Q: What does rev-vdW-DF2 give for solid Sn(OCH2tBu)2 (molecules joined by long bonds, space group P1, 2 formula units per primitive cell)?
A: The mean Sn-O bond length is 2.165 Å, the minimum intermolecular H–H distance is 2.02 Å, the minimum intermolecular O–O distance is 2.76 Å, the intermolecular d_min(O···H) is 2.59 Å and the intermolecular d_min(Sn···O) is 2.38 Å.